Within OFR2, silicon carbide (SiC) (#12) (ε_[100] = -3.6%, uniaxial) is found to have an elastic strain energy of 19.19 meV/atom and a uniaxial stress (tension positive) of -15.30 GPa. Within rVV10, PtHf2SSe5 (#156) (remark: doubtful: the gap is so narrow that the bands may be inverted) is found to have a hole effective mass (harmonic mean over directions) of 0.567 m₀. Within HSE06, SrBaPCl (#160) is found to have a calculated energy band gap of 2.09 eV. Within MACE-MPA-0 (machine-learned potential), Al5Ir4Ta (#123) (remark: without LO-TO splitting) is found to have an ω_max(Γ) of 390 cm⁻¹. AlInSc3N5 (#160) was studied in PET-OMAD-S (machine-learned potential), where its cell volume per atom equals 10.9 A^3/atom. Within GGA-PBEsol, In2Pd (#225) is found to have a highest phonon frequency at q = 0 for the cell used in the calculation of 172.5 cm⁻¹, a VRH Poisson's ratio of 0.366, a polycrystalline longitudinal elastic wave velocity vl of 3.833 km s⁻¹, a shear sound speed (polycrystalline) of 1.760 km s⁻¹ and an elastic-constant Debye temperature TD of 212.6 K. Within GGA-PBEsol, In2ScYN4 (#99) is found to have a formation enthalpy of -0.86 eV per atom. Within GGA-PBEsol, Sc2InGaN4 (R3m) (+0.8% uniaxial strain along [0001]) is found to have a calculated Eg^dir of 1.322 eV. Within GGA-PBEsol, GaCuMgSe3 (#8) (remark: without LO-TO splitting) is found to have an ω_max(Γ) of 296 cm⁻¹. ZnAu2SiSe2S2 (#5) (fixed Ag2ZnSiSe2S2 cell) was studied in GGA-PBEsol, where its average nearest-neighbor distance equals 2.295 Å. CH2As4 (#6) was studied in r2SCAN+D3(BJ), where its cell volume per atom equals 17.3 A^3/atom. Within LDA, Al2GaAuCa (#107) is found to have a D(E) averaged from about 0.2 eV below to about 0.2 eV above EF of 0.328 states/eV per atom.